Computed values

formula & space group & system & theory & remark & result \\
\hline
monoclinic gallium(III) oxide & - & defect pair of lithium at an interstitial site and lithium substituting for gallium, charge 0, spin 1/2, on the Ga site with 4 O at a mean 1.84 Å, about C1 symmetry, nucleus: Li with 3 O at 1.79 to 1.95 Å, 1 Li at 2.24 Å and 1 Ga at 2.49 Å, part of the defect, 3.14 Å from the atom with the most spin & DFT-HSE06 & a lower, rearranged state exists & isotropic ⁷Li hyperfine coupling a -0.04 MHz; axial ⁷Li hyperfine coupling b (A∥ = a + 2b) 0.77 MHz; net spin on the atom (in its Voronoi cell) 0.000 electrons \\
magnesium oxide & - & lithium substituting for magnesium, charge 0, spin 1/2, about C4v symmetry, nucleus: Li with 6 O at 1.97 to 2.30 Å, part of the defect, 2.3 Å from the atom with the most spin & PBEsol on HSE06 geometries & HSE06, which gave the structure, may spread the hole too far & isotropic ⁷Li hyperfine coupling a -2.03 MHz; axial ⁷Li hyperfine coupling b (A∥ = a + 2b) 0.82 MHz; quadrupole coupling eQVzz/h of ⁷Li 0.03 MHz; net spin on the atom (in its Voronoi cell) 0.001 electrons \\
wurtzite AlN & P63mc & Hf on Al's site next to Li on Al's site, charge 0, spin 1/2, about C1 symmetry, nucleus: Li with 4 N at 1.92 to 2.26 Å, part of the defect, 2.26 Å from the atom with the most spin & DD-PBE0 on HSE06 geometries & - & isotropic ⁷Li hyperfine coupling a -2.46 MHz; axial ⁷Li hyperfine coupling b (A∥ = a + 2b) 3.43 MHz; quadrupole coupling eQVzz/h of ⁷Li -0.31 MHz; net spin on the atom (in its Voronoi cell) 0.033 electrons \\
α-quartz silica & - & defect pair of lithium at an interstitial site and germanium substituting for silicon, charge 0, spin 1/2, about C1 symmetry, nucleus: Li with 4 O at 1.83 to 2.00 Å and 1 Si at 2.58 Å, part of the defect, 2.75 Å from the atom with the most spin & PBEsol on HSE06 geometries & this charge is never the stable one & isotropic ⁷Li hyperfine coupling a 1.06 MHz; axial ⁷Li hyperfine coupling b (A∥ = a + 2b) 1.02 MHz; quadrupole coupling eQVzz/h of ⁷Li -0.14 MHz; net spin on the atom (in its Voronoi cell) 0.003 electrons \\